First-principles data

formula; symmetry; system; method; result; measured
HfNI; Pmmn; orbitals: Hf I N; r²SCAN+D4; share of N p at the bottom of a free layer's empty states 0.0 %; -
BaMg2RhH8; Pmmm; -; r²SCAN+rVV10; "density 3.66 g/cm³; cohesive energy 2.96 eV/atom; states at Fermi level 0.126 per eV per atom"; -
Ruddlesden-Popper Sr2TiO4; I4/mmm; -; r²SCAN+rVV10; "density 5.06 g/cm³; energy above competing phases -10 meV/atom; cohesive energy 6.30 eV/atom"; density = 4.7 g/cm³
Na₂ZnTe₂; Ibam; -; an independent-particle absorption spectrum (r²SCAN+rVV10, shifted to HSE06's gap); "electronic permittivity by independent particles 5.71; spread of the onset of absorption between polarisations 0.08 eV; computed height of the onset of absorption above the band gap 0.61 eV"; -
K₂NiP₂; Cmcm; -; r²SCAN+rVV10; "density 2.77 g/cm³; cohesive energy 3.35 eV/atom"; -
NaN₃; Pmmn; -; HSE06, of the electrons alone, at long wavelengths; "birefringence 0.424; refractive index 1.536"; NaN3 (R-3m): size of the birefringence = 0.36 (at 589 nm), refractive index = 1.38 (in the basal plane)
LiBe₂GaS₄; I4̄; -; r2SCAN meta-GGA; volume 16.7 Å³/atom; -
RbBaAs; P6₃/mmc; -; HSE06 hybrid DFT; computed band gap 1.16 eV; -
BiNbO₄; C2/c; -; r2SCAN meta-GGA; "density 7.26 g/cm³; cohesive energy 5.63 eV/atom"; BiNbO4 (phase not stated): density = 7.297 g/cm³ (from XRD lattice parameters)
Ge(NH₂)₂; Pbcn; -; HSE06 hybrid DFT; computed band gap 1.74 eV; -
NiAl5; I4/mcm; -; r2SCAN meta-GGA; "density 3.46 g/cm³; energy above competing phases 26 meV/atom; cohesive energy 4.02 eV/atom; states at Fermi level 0.23 per eV per atom"; -
Ti₃N₂; Immm; -; phonons alone in r²SCAN, at 300 K; mean free path of electrons at 300 K in r2SCAN 5.1 nm; -